At the vdW-DF-C09 level, Cs₂Pb₂I₃Br₃ [Pmc2₁] (remark: doubtful: it includes the strain energy of another functional's geometry) shows a CsPbBr₃–CsPbI₃ mixing energy (Pnma endmembers as reference) of 18.56 meV atom⁻¹.